{"formula": "corundum (aluminium oxide)", "case": "pair made of germanium replacing aluminum and an aluminum-site vacancy, charge +1, spin 3/2, about C3 symmetry, nucleus: O with 4 Al at 1.84 to 2.02 Å, 2.74 Å from the atom with the most spin, mean of 3 alike", "xc": "HSE06", "remark": "a state with opposed spins is lower; the ground state is unsure", "Fermi contact hyperfine coupling a_iso of ¹⁷O [MHz]": -0.85, "¹⁷O anisotropic HFCC A_aniso (A∥ = A_iso + 2A_aniso) [MHz]": -1.14, "¹⁷O CQ [MHz]": 1.88, "asymmetry of the EFG tensor": 0.54, "integrated spin magnetization in the atom's Voronoi volume [electrons]": 0.019, "net p-electron spin within the atom's projector augmented-wave sphere [electrons]": 0.017}
{"formula": "wurtzite zinc monoxide", "case": "gallium replacing zinc, charge +1, atom: O with 1 Ga at 1.87 Å and 3 Zn at 2.03 to 2.04 Å, 1.9 Å from the defect", "xc": "HSE06 ΔSCF on r2SCAN geometries", "remark": "such values missed their lab check", "binding-energy shift of the O 1s photoemission peak from its position in the defect-free material [eV]": 1.09}
{"formula": "amorphous InGaZnO4 quenched at 3 K/ps", "case": "O atom (bonded to 1 In, 1 Ga and 1 Zn; 2.62 Å from the defect) at an O vacancy (charge +2; the missing O was bonded to 3 In; nearest metals In at 2.3 Å, In at 2.6 Å, In at 2.7 Å, Ga at 2.8 Å and Ga at 3.1 Å)", "xc": "r²SCAN", "remark": "such values missed their lab check; a learned potential made the glass", "C_Q(¹⁷O) [MHz]": 4.59, "asymmetry ηQ of the quadrupole coupling tensor": 0.09}
{"formula": "MoSi2 (moly disilicide)", "sg": "No. 139", "case": "iridium replacing silicon", "xc": "RPBE + defect scattering theory", "remark": "not checked against measurements; only the initial slope, as a whole at.% may add far less", "isotropic average of the dilute-limit defect resistivity per at.% [μΩ cm per at.%]": 371}
{"formula": "amorphous indium gallium zinc oxide with an atomic ratio of In:Ga:Zn = 5:1:6", "case": "In atom (neighbours O at 2.06, 2.15, 2.18 and 2.32 Å; H at 1.81 Å; nearest metal Zn at 3.10 Å; 1.81 Å from the defect) at an O vacancy holding one H (charge -1; as H on metal; the missing O was bonded to 3 In; nearest metals In at 1.9 Å, In at 2.2 Å, In at 2.4 Å, In at 2.5 Å and Ga at 3.6 Å)", "xc": "HSE06 on r2SCAN geometries", "remark": "such values missed their lab check, which had only other elements; a learned potential made the glass; it may ionize in a larger cell; metals trap two of the electrons, and in HSE06 such forms are almost never as stable as charge +1; includes a lasting rearrangement of the glass", "¹¹⁵In quadrupolar coupling constant C_Q [MHz]": -199, "asymmetry ηQ of the quadrupole coupling tensor": 0.86}
{"formula": "amorphous In-Ga-O with In:Ga = 1:1", "case": "H atom (of a hydroxyl; nearest O at 0.979 and 1.97 Å; its O has In at 2.13 Å (which has 5 O), In at 2.26 Å (6 O), In at 2.56 Å (6 O)) at interstitial H (charge -1; as a hydroxyl; nearest metals In at 2.7 Å, In at 2.7 Å, Ga at 2.9 Å, In at 3.0 Å and In at 3.0 Å)", "xc": "LAK on r2SCAN geometries", "remark": "such values missed their lab check, which had only other elements; a learned potential made the glass; metals trap two of the electrons, and in HSE06 such forms are almost never as stable as charge +1", "²H NMR quadrupolar coupling parameter C_Q [MHz]": 0.253, "asymmetry ηQ of the quadrupole coupling tensor": 0.04}
{"formula": "SrPt2Cd4 intermetallic", "sg": "No. 136", "case": "DFT-r2SCAN optimised crystal structure", "xc": "r2SCAN + Boltzmann transport with a constant mean free path", "remark": "not checked against measurements", "transverse orbital magnetoresistance ratio averaged over three axes for field times mean free path of 100 T nm [%]": 4.2, "transverse orbital magnetoresistance ratio averaged over three axes for field times mean free path of 1000 T nm [%]": 74, "longitudinal Lorentz-force magnetoresistance Δρ/ρ0 (three-axis mean, B × mean free path = 100 T nm) [%]": 1.5, "longitudinal Lorentz-force magnetoresistance Δρ/ρ0 (three-axis mean, B × mean free path = 1000 T nm) [%]": 23}
{"formula": "bare Mo(110)", "case": "reaction Ru(EtCp)2 → C14H17Ru* + H* (by C-H scission; Ru(EtCp)2 = bis(ethylcyclopentadienyl)ruthenium) at a full inhibitor layer of acetic acid (bound by AcOH → C2H3O* + O* + ½ H2; 3.9 per nm²), 1.54 nm² cell", "xc": "r2SCAN+rVV10", "TS bond length of the reacting C–H pair [Å]": 1.60, "TS bond length of the reacting H–Mo pair [Å]": 1.79, "TS bond length of the reacting C–Mo pair [Å]": 2.32}
{"formula": "fully strained Si0.75Ge0.25(001)-(2×1) on the Si lattice, H-covered, in-plane strain −1.0%", "case": "reaction PH3(g) + H* → PH2* + H2(g) (exchange with a surface group; the two bonds swap partners) at a surface Si atom, cell cross-section 2.36 nm² parallel to the surface", "xc": "ωB97M-V//r2SCAN+rVV10", "remark": "not checked against measurements; one random arrangement of the alloy", "adsorption energy before reaction (negative if bound) [eV]": -0.28, "reaction energy from separated reactants to separated products [eV]": -0.21, "E_rxn with the gaseous product still adsorbed, relative to the separated reactants [eV]": -0.25, "energy cost of desorbing the gaseous product from the surface [eV]": 0.04}
{"formula": "a-In2O3", "case": "reaction In-O + H2O → In-OH + H-O of one molecule with one In-O bond, for cleavage of one 2.02 Å bond selected for a low transition-state energy, where the attacked In has 6 O neighbors and the departing O has 3 In neighbors, with angles of 98° and 138° to the bond at that O", "xc": "transition-state theory on r2SCAN+rVV10", "remark": "not checked against measurements; a learned potential made the glass; other bonds change too; the search is unsure in glasses with a metal; rough, as the saddle's unstable mode wasn't resolved; the attacked bond doesn't fully break; no tunnelling or back reaction", "intrinsic rate constant at 400 °C with the molecule in place at the bond (log10 of the value in s⁻¹)": 9.4, "decadic logarithm of the rate in s⁻¹, normalised per bond, with the dissolved molecules in equilibrium with 1 bar of gas at 400 °C": 3.3, "intrinsic rate constant at 900 °C with the molecule in place at the bond (log10 of the value in s⁻¹)": 11.1, "decadic logarithm of the rate in s⁻¹, normalised per bond, with the dissolved molecules in equilibrium with 1 bar of gas at 900 °C": 3.8}
{"formula": "[1-10]-axis (221) symmetric tilt GB in rutile-structured TiO2", "xc": "GGA-PBEsol", "remark": "from thin grains and few k-points, so it can be tenths of an eV off; the two grains' band edges are offset, which narrows the gap; may depend on the cell's size", "theoretical band gap [eV]": 1.98}
{"formula": "Ru(hfac)2(CO)2 adsorbed on Ru(0001)", "case": "hfac: hexafluoroacetylacetonate", "xc": "r2SCAN+rVV10//rev-vdW-DF2", "remark": "the same calculation in rev-vdW-DF2 missed its lab check on binding energies", "adsorption free energy in the harmonic approximation at 200 °C and 10 Pa [eV]": -2.86, "adsorption free energy in the harmonic approximation at 300 °C and 10 Pa [eV]": -2.51, "adsorption free energy in the harmonic approximation at 400 °C and 10 Pa [eV]": -2.16}
{"formula": "Si(OH)3-NHSiH3 + N(CH3)4⁺/OH⁻ reaction in water (Si–N cleavage, silicon nitride cluster model)", "case": "reactants plus 3 explicit H2O, preformed etchant complex conc. 1 M, associative mechanism", "xc": "ωB97M-V/SMD//B3LYP-D4", "remark": "this method missed its lab check", "Gibbs free energy of association of the separated reactants into the reactant complex at 25 °C [kJ mol⁻¹]": -20.1, "Gibbs free energy of the first transition state (Si-O bond formation) relative to the separated reactants at 25 °C [kJ mol⁻¹]": 29.9, "Gibbs free energy of the first intermediate (adduct) relative to the separated reactants at 25 °C [kJ mol⁻¹]": -1.1, "relative free energy of the second transition structure (H transfer) at 25 °C, with the sum of the isolated reactants set to zero [kJ mol⁻¹]": 39.1, "relative free energy at 25 °C of the adduct formed as the second intermediate, with the sum of the isolated reactants set to zero [kJ mol⁻¹]": 28.0, "G(product complex) − G(separated reactants) at 25 °C [kJ mol⁻¹]": -43.4}
{"formula": "ion-pair production in the gas phase (e + CHFI → CHI⁺ + F⁻ + e)", "xc": "r2SCAN-D4//ωB97X-D3(BJ)", "remark": "not checked against measurements", "0 K thermochemical threshold energy [eV]": 10.23}
{"formula": "amorphous Ga-Zn-O with Ga:Zn = 1:2", "case": "O atom (bonded to 4 Zn; 3.66 Å from the defect) at interstitial H (charge +1; as a hydroxyl; nearest metals Zn at 2.5 Å, Zn at 2.7 Å, Zn at 2.8 Å, Ga at 2.8 Å and Ga at 3.1 Å)", "xc": "r²SCAN", "remark": "not checked against measurements; a learned potential made the glass; includes a lasting rearrangement of the glass; without the cell's charged background, about 0.2 eV higher per unit of positive charge; with the core hole its sign may differ", "initial-state ΔBE(O 1s) vs. the O mean in the defect-free film [eV]": -0.37, "initial-state O 1s core-level binding energy shift relative to the same atom in the defect-free structure [eV]": 0.11}
{"formula": "Ni(iPr-dad)2 adsorbed on Si-terminated NiSi2(111)", "case": "iPr-dad: 1,4-diisopropyl-1,4-diazabutadiene", "xc": "rev-vdW-DF2", "shortest C–Si bond length between adsorbate and surface [Å]": 2.28, "maximum C–C bond distance in the adsorbate [Å]": 1.53, "max. Ni-N bond length (adsorbate) [Å]": 1.95, "max. C-N bond length (adsorbate) [Å]": 1.47}
{"formula": "clean (111) facet of Pt", "case": "reaction [C6H6N]H* + Hf(NMe2)4 → [C6H6N]Hf(NMe2)3* + HNMe2 (Hf(NMe2)4 = tetrakis(dimethylamido)hafnium) at a full inhibitor layer of aniline (bound by aniline → aniline*; 1.8 per nm²), cell footprint 1.67 nm²", "xc": "rev-vdW-DF2//r2SCAN+rVV10", "remark": "not checked against measurements", "transition-state energy relative to the separated reactants [eV]": -0.34, "activation barrier from the adsorbed state [eV]": 0.66, "reaction energy to the adsorbed products, relative to the separated reactants [eV]": -1.22, "reaction energy from the separated reactants to the separated products [eV]": -0.30}
{"formula": "diamond (carbon)", "case": "interstitial nitrogen, at the lowest point of the migration energy curve", "xc": "GGA-PBEsol", "remark": "the same calculation in r2SCAN missed its lab check", "lowest principal elastic dipole moment at charge 0 (positive sign: defect expands the lattice) [eV]": 11.6, "median of the three elastic dipole tensor eigenvalues for the defect with charge 0 (positive when the crystal tends to expand) [eV]": 13.4, "largest eigenvalue of the defect force-dipole tensor at charge 0 (positive when the defect expands the lattice) [eV]": 57.2}
{"formula": "dissociation of adsorbed CHC to adsorbed CH and C on the Si termination of PtSi(011) (cell with b < a < c)", "xc": "optB88-vdW//rev-vdW-DF2", "remark": "not checked against measurements; the surface itself rearranges", "reaction energy for separately adsorbed reactants and products [eV]": 2.00}
{"formula": "clean TiN(100) surface", "case": "reaction [C2H5O]* + Mo(PhEt)2 → [C2H5O]Mo(PhEt)* + PhEt (Mo(PhEt)2 = bis(ethylbenzene)molybdenum) at a full inhibitor layer of ethanol (bound by EtOH → C2H5O* + ½ H2; 6.7 per nm²), 1.78 nm² supercell, gas pressure 10 Pa", "xc": "transition-state theory on r2SCAN+rVV10", "remark": "not checked against measurements; a by-product's leaving isn't counted; a spectator ligand has slipped on or left its metal; from a constrained structure, not a true saddle; its electronic state is in doubt; other bonds change too; with estimated vibrations", "log10 of the net rate per site in s⁻¹ at 150 °C, ignoring competing reactions": -33.6, "log10 of the net rate per site in s⁻¹ at 250 °C, ignoring competing reactions": -27.5, "log10 of the net rate per site in s⁻¹ at 350 °C, ignoring competing reactions": -23.4}
{"formula": "amorphous Ta2O5 with 4.7 OH per nm²", "case": "reaction C4H10O3P* + H2O → BuPO3H2 + OH* at a full inhibitor layer of butylphosphonic acid (bound by BuPO3H2 + OH* → PC4H10O3* + H2O; 4.7 per nm²), 1.27 nm² cell, gas at 10 Pa", "xc": "transition-state theory on ωB97M-V//r2SCAN+rVV10", "remark": "r2SCAN+rVV10 missed its lab check on layers' densities and losses; a higher saddle may lie on the way; no saddle was found; one patch of a glass that a learned potential made; the barrier from the intact adsorbed state is unknown; the loss may only thin the layer; the reference surface relaxed to a lower form; the slab has a lower form", "log10 of the net rate per site in s⁻¹ at 150 °C, ignoring competing reactions": -10.1, "log10 of the net rate per site in s⁻¹ at 250 °C, ignoring competing reactions": -6.4, "log10 of the net rate per site in s⁻¹ at 350 °C, ignoring competing reactions": -3.8, "log10 of the net rate per site in s⁻¹ at 450 °C, ignoring competing reactions": -2.0}
{"formula": "a 5-atom Mo cluster on bare Si0.5Ge0.5(100), with buckled dimers (p(2×2))", "xc": "r2SCAN+rVV10", "remark": "this method missed its lab check; reactions weren't searched for, so a lower one may exist", "energy difference E(surface bonds broken) − E(lowest intact form) [eV]": -1.36}
{"formula": "gas-phase dissociative electron attachment e⁻ + Sn(allyl)Cl3 → SnCl3⁻ + allyl", "xc": "r2SCAN-D4//ωB97X-D3(BJ)", "remark": "not checked against measurements", "0 K thermochemical threshold energy [eV]": -2.09}
{"formula": "amorphous Si3N4", "case": "reaction Si-N + H2S → Si-SH + H-N of one molecule with one Si-N bond, at one 1.82 Å bond picked for a low transition state, with the attacked Si bonded to 4 N, and the leaving N to 3 Si at angles of 90° and 134° to the bond", "xc": "PBE0-D3(BJ) on r2SCAN+rVV10 geometries", "remark": "the same calculation in r2SCAN+rVV10 missed its lab check on reaction energies; a learned potential made the glass; other bonds change too", "product-state energy with the free molecule plus empty glass as the zero of energy (negative = more stable) [eV]": 0.80}
{"formula": "substrate-free film comprising 5 (111) cation planes of the cubic HfO2 crystal (P-43m)", "case": "at -4.5% biaxial strain, bare, held to its symmetry", "xc": "one-shot HSE06 on r2SCAN+rVV10 orbitals and geometries", "remark": "not checked against measurements; keeps its phase only while its symmetry is held; the k-mesh can miss a band edge", "electron affinity from the bulk CBM at the positive polar surface [eV]": 2.53, "χ (bulk CBM, P⁻ surface) [eV]": 2.16}
{"formula": "bare CoSi2(111), ending in a Si-Co-Si trilayer", "case": "O atom (bonded to H and C, and to Si of the surface) of intact adsorbed iPrOH, coverage 0.91 per nm²", "xc": "r2SCAN ΔSCF on r2SCAN+rVV10 geometries", "remark": "not checked against measurements", "core-level O 1s binding-energy shift (relative to O bonded to H and C in gaseous iPrOH, after adding the adsorbate-free surface's work function) [eV]": 0.82, "initial-state part of the O 1s shift (relative to O bonded to H and C in gaseous iPrOH, after adding the adsorbate-free surface's work function) [eV]": 3.90, "final-state (screening) part of the O 1s shift (relative to O bonded to H and C in gaseous iPrOH, after adding the adsorbate-free surface's work function) [eV]": -3.08}
{"formula": "gas-phase ion-pair formation e⁻ + FeCpEt(CO) → FeCpEt⁻ + CO⁺ + e⁻", "xc": "r2SCAN-D4//ωB97X-D3(BJ)", "remark": "not checked against measurements; the double hybrid and the other functionals disagree; a ground state's spin is unsure", "0 K thermochemical threshold energy [eV]": 14.91}
{"formula": "gaseous MoMe(CO)3", "case": "name: tricarbonyl(methyl)molybdenum", "xc": "ωB97M-V//ωB97X-D3(BJ)", "ΔE_relax (cation, neutral geometry → cation geometry) [eV]": -0.72, "energy change on structural relaxation of the anion after vertical electron attachment [eV]": -0.33}
{"formula": "atomic F adsorbed on clean Al(111)", "case": "coverage of 0.91 nm⁻²", "xc": "vdW-DF2", "shortest bond from adsorbate F to surface Al [Å]": 1.70}
{"formula": "the aqueous cleavage of the Ge-N bond of Ge(OH)3-NH2 (a cluster model of the oxidised surface of a nitride of Ge) by HF2⁻", "case": "3 further explicit waters, etchant at 1 mol/L, associative path", "xc": "LC-ωPBE-D3(BJ)/SMD//B3LYP-D4", "remark": "this method missed its lab check", "maximum Gibbs energy rise from the reactants or any minimum to a later transition state at 25 °C [kJ mol⁻¹]": 32.6, "log10 of the Eyring rate constant per bond (s⁻¹) at 25 °C and 1 M etchant": 7.1}
{"formula": "V_O–2H complex near the interface of a-HfO2 on a-In3GaZn2O8", "case": "d_int = 6.4 Å (in a-In3GaZn2O8, from interface #1)", "xc": "HSE06", "remark": "one site in one model; a lower structure may be missing; not checked against measurements", "EB (positive = exothermic binding) from 2 atomic H, same charge +2 on both sides of the reaction [eV]": 4.49}
{"formula": "model 2 of the a-SiO2/a-InGaZnO4 interface with a nearby O vacancy and added Se", "case": "d_int = 1.2 Å (in a-InGaZnO4, from interface #1)", "xc": "TASK", "remark": "one site in one model; shallow levels aren't counted; its depth differs with its charge", "equilibrium charge state for EF = E_VBM of a-InGaZnO4 [e]": 2, "stable charge state with the Fermi level at the conduction band minimum of a-InGaZnO4 [e]": 0.00}